When H_O in a-InSiO (In:Si = 14:1) (average of 3 sites, each coordinated by 3 In) is calculated with DFT-HSE06 (remark: a learned potential made the glass; not checked against measurements; in r2SCAN it would probably ionise first at some sites), the lowest single-hop barrier from metal-bound H to hydroxyl, charge state +1 is 1.02 eV and the lowest single-jump barrier, M–H → M′–H, charge +1 is 1.51 eV. When NH* + O* → OH* + N* on an Al-terminated NiAl(100) slab is calculated with harmonic transition-state theory on optB88-vdW//rev-vdW-DF2 (remark: the same calculation in rev-vdW-DF2 missed its lab check on barriers), the common logarithm of the rate constant of the forward reaction in s⁻¹ per site, at 200 °C and unit coverages is -0.9, the common logarithm of the rate constant of the forward reaction in s⁻¹ per site, at 300 °C and unit coverages is 1.5, the common logarithm of the rate constant of the forward reaction in s⁻¹ per site, at 400 °C and unit coverages is 3.2 and the log10 of the reverse rate coefficient in s⁻¹ per surface site at 300 °C, for unit coverages of the reacting species is 3.9. When Ag incorporated on the Si sublattice in zinc-blende SiGe (an ordered alloy, charge +1, spin 1, about Cs symmetry, nucleus: Ge with 3 Si at 2.37 to 2.40 Å and 1 Ag at 2.53 Å, 4.16 Å from the atom with the most spin, mean of 2 alike) is calculated with PBEsol on HSE06 geometries (remark: the isotropic part lacks core polarization), the isotropic ⁷³Ge hyperfine constant is -12.5 MHz and the ⁷³Ge dipolar hyperfine constant T (A∥ = a$_{iso}$ + 2T) is -4.66 MHz. When vacancy-mediated Ru diffusion in tantalum nitride (TaN) (No. 189) (substitutional on the Ta site, paired with V_Ta) is calculated with RPBE on r2SCAN geometries (remark: the same calculation in r2SCAN missed its lab check; may not be converged with the cell's size), the extrinsic diffusion activation energy (fixed vacancy concentration) is 3.18 eV. We ran RPBE//rev-vdW-DF2 on the reaction Rh(EtCp)(chd)(g) + 13/2 O3(g) → Rh(s) + C6H6(g) + 7 CO2(g) + 11/2 H2O(g) (chd: 1,3-cyclohexadiene) (remark: this method missed its lab check, putting depositions too far uphill) and found that its E$_{elec}$(products) − E$_{elec}$(reactants) is -49.98 eV, its reaction free energy at 200 °C with each gas at 1 bar is -53.82 eV, its reaction free energy at 300 °C with each gas at 1 bar is -54.66 eV and its reaction free energy at 400 °C with each gas at 1 bar is -55.50 eV. When a Pt(001) top electrode / P4mm BaTiO$_{3}$(001) / SrO-terminated SrRuO$_{3}$(001) bottom electrode stack under short-circuit conditions (17 cation planes ending in TiO$_{2}$, cubic perovskite SrRuO$_{3}$ and fcc Pt electrodes coherently matched to the film, abrupt single-domain model, P pointing from the top interface toward the bottom) is calculated with LDA on r2SCAN+rVV10 geometries (remark: not checked against measurements; sensitive to spin; a band edge is near the Fermi level in r2SCAN+rVV10, so carriers may spill into the film), the internal electric field along the film normal (positive along the polarization) is -0.8 MV/cm. When V migration by the vacancy mechanism in Re (P63/mmc) (on Re's site, paired with a vacancy of Re) is calculated with RPBE on r2SCAN geometries (remark: not checked against measurements), the 3D migration barrier is 1.43 eV, the maximum saddle-point energy of the dopant-moving jumps, with the lowest dopant–vacancy pair as zero is 0.58 eV and the vacancy–solute binding energy, positive for attraction is 0.11 eV. When the cyclo-CCCHCHCH adsorption structure on Ir(100) is calculated with r2SCAN+rVV10//rev-vdW-DF2 (remark: the same calculation in rev-vdW-DF2 missed its lab check), the ΔE$_{f}$ [CH$_{4}$(g)/H$_{2}$(g) reference] is 5.17 eV. We ran RPA+rSE@PBEsol//r2SCAN+rVV10 on RuO$_{4}$/chlorinated m-HfO$_{2}$($\bar{1}$11) with 2.3 terminal + 6.9 bridging Cl nm⁻² (molecular adsorbate, areal density 0.76 nm⁻²) (remark: not checked against measurements) and found that its E$_{ad}$ (negative values indicate attraction to the surface) is -0.37 eV. We ran PBEsol on HSE06 geometries on the O–H complex (O$_\text{As}$–H$_\text{i}$) in gallium arsenide (GaAs) (charge +1, spin 1/2, about Cs symmetry, nucleus: H with 1 O at 0.99 Å, part of the defect, 2.26 Å from the atom with the most spin) (remark: this charge is never the stable one) and found that its ¹H isotropic hyperfine coupling constant is -1.14 MHz, its T(¹H) (A∥ = A$_{iso}$ + 2T) is 16.0 MHz and its integrated spin magnetization in the atom's Voronoi volume is 0.202 electrons. We ran LAK on r2SCAN geometries on InAs (F-43m) with Ti on 3.12% of the In sites (5.6×10²⁰ cm⁻³) (periodic array of neutral dopants, at the undoped r2SCAN+rVV10 lattice, site symmetry -42m, no spin-orbit coupling) (remark: not checked against measurements; another form is close in energy, and other methods may prefer it) and found that its proportion of the CBM wavefunction residing on Ti is 0.5 % and its minority-spin CBM minus majority-spin CBM is 0.009 eV. When a Zn atom (bonded to 4 O; 3.75 Å from the defect) at an O vacancy (charge 0; the missing O was bonded to 2 Ga and 1 Zn; nearest metals Zn at 1.5 Å, Ga at 1.9 Å, Ga at 2.4 Å, Zn at 3.2 Å and Zn at 3.4 Å) in amorphous oxide of Ga and Zn in the atomic ratio 1:2 is calculated with LAK on r2SCAN geometries (remark: such values missed their lab check; a learned potential made the glass), the QCC C_Q for Zn-67 is 32.6 MHz. When Ir incorporated on the Ni sublattice in dinickel silicide (Ni$_{2}$Si) (No. 62) (lowest-energy inequivalent site, rich limits bounded by the elemental phases or spontaneous vacancy formation, competing compounds not considered) is calculated with PBEsol on r2SCAN geometries (remark: not checked against measurements), the solution energy of Ir under Ni-rich conditions, relative to bulk Ir is 0.16 eV and the solution energy of Ir under Si-rich conditions, relative to bulk Ir is -0.77 eV. We ran rev-vdW-DF2 on the reaction SiCl3N(C(CH3)(NCH3))(CH3)* → Me-amd* + SiCl3* on Sc/Si-terminated ScSi(010) (axes c < a < b) (Me-amd: N,N'-dimethylacetamidinate) (remark: this method missed its lab check; only an estimate, as no saddle converged; a reactant or product has no intact minimum) and found that its E$_{a}$,app (from the gas-phase reactant) is -1.59 eV. When Hf$_{0.5}$Zr$_{0.5}$O$_{2}$ (polar orthorhombic, No. 29) doped with Sc and P on 9.38% and 9.38% of the cation sites respectively (cell and ions relaxed to zero stress, single Hf$_{13}$Zr$_{13}$Sc$_{3}$P$_{3}$O$_{64}$ SQS cell) is calculated with DFT-HSE06, the ε$_{r}$^S (static, mean) is 23.5, the static relative permittivity ε$_{r}$ along the long axis a at constant strain is 19.4, the ε$_{b}$ at fixed strain (static) is 25.1 and the clamped static relative permittivity along the polar axis c is 25.8. When octafluorocyclobutane adsorbed on GaN(0001), with OH on three in four of the top Ga atoms and H2O on the rest (molecular adsorbate, areal density 0.95 nm⁻²) is calculated with r2SCAN+rVV10 (remark: the slab has an unscreened polarization field; the surface is metastable, as it has a lower form), the smallest interatomic distance between non-bonded adsorbate F and surface H atoms is 2.33 Å and the largest C-F bond length change upon adsorption is 0.010 Å. When the second intermediate in the aqueous cleavage of the Si-Si bond of SiH(OSiH3)(SiH3)-SiH3 (a cluster model of silicon's native oxide) by NH2O⁻ (3 further explicit waters, etchant at 1 mol/L, associative path; at this point: with the bond broken and a new group on the center) is calculated with ωB97M-V/SMD//B3LYP-D4, the Si–Si(leaving group) Wiberg bond index is 0.12, the partial charge on the central Si from IAO population analysis is 1.16 e and the charge of the departing Si atom in the intrinsic atomic orbital basis is -0.27 e. When Mg on Ga's site near the interface of amorphous Al2O3 on β-Ga2O3(-201) (at a depth of 2.2 Å inside the β-Ga$_{2}$O$_{3}$, measured from interface 1) is calculated with DFT-HSE06 (remark: one site in one model; shallow levels aren't counted), the stable charge state q for E$_{F}$ at valence-band maximum of β-Ga$_{2}$O$_{3}$ is 0.00 e and the stable charge state q for E$_{F}$ at conduction-band minimum of β-Ga$_{2}$O$_{3}$ is -1 e. When an O atom (bonded to 2 Zn at 1.93 to 2.03 Å, 1 Ga at 1.95 Å and 1 In at 2.04 Å; 2.6 Å from the defect's centre; 3.4 Å into the amorphous InGaZnO4 from the interface) at an O vacancy with added Cl (charge +1; 3.3 Å into the amorphous InGaZnO4 from the interface) in a stack of amorphous InGaZnO$_{4}$ with an amorphous SiO$_{2}$ overlayer is calculated with r2SCAN ΔSCF on HSE06 geometries (remark: atoms' shifts narrowly missed their lab check; one small model of the interface; includes a wider rearrangement of the stack), the O 1s chemical shift from the average binding energy in the bulk-like region of the amorphous InGaZnO$_{4}$ in the absence of the defect is 1.00 eV. When Ge on Si's site near the interface of SiO2 on Si(001) (model 3) (1.6 Å into the amorphous SiO2 from interface 2, at a site bonded to 4 O, Fermi level at the VBM of Si, against Ge and Si) is calculated with DFT-r2SCAN (remark: one site in one model; not checked against measurements), the formation energy (q = 0) is 3.83 eV. When the W–O complex (W$_\text{Hf}$–O$_\text{i}$) in HZO (HfZrO$_{4}$) (No. 7) (polar orthorhombic phase, Hf and Zr in alternate (001) planes, charge -2, spin 1, about C1 symmetry, nucleus: W with 7 O at 1.98 to 2.28 Å, part of the defect and with the most spin) is calculated with DD-PBE0 on HSE06 geometries (remark: transition-metal guests' couplings missed their lab check; the orbital term is left out, and may be large; the isotropic part lacks core polarization), the b(¹⁸³W) (hyperfine tensor with A∥ = a + 2b) is 9.26 MHz. When an ordered monolayer of the carboxylic acid C12H24O3 (R-COOH → RCOO* + ½ H2, R = 11-hydroxyundecyl) on bare Ni(111) surface (areal density 3.85 nm⁻², 1-molecule supercell) is calculated with r2SCAN+rVV10 on rev-vdW-DF2 geometries (remark: not checked against measurements; uncertain by about 0.2 μB), the change in the ferromagnetic slab's spin magnetic moment on monolayer formation is 0.2 μB per molecule. We ran RPBE//rev-vdW-DF2 on COOH adsorbed on Ru(0001) precovered with hexafluoroacetylacetonate at 1.3 per nm² (1.59 nm² cell, hfac: hexafluoroacetylacetonate) (remark: the same calculation in rev-vdW-DF2 missed its lab check on clean surfaces; the clean surface's cell may differ in width) and found that its coverage-induced change in adsorption energy from the clean surface (positive if weaker) is 0.10 eV. When the dissociation step *Ru(PF$_{3}$)$_{3}$ → *Ru(PF$_{3}$)$_{2}$ + *PF$_{3}$ on the (110) facet of RuAl terminated by both Al and Ru is calculated with rev-vdW-DF2 (remark: this method missed its lab check), the activation barrier relative to the adsorbed reactant is 0.17 eV.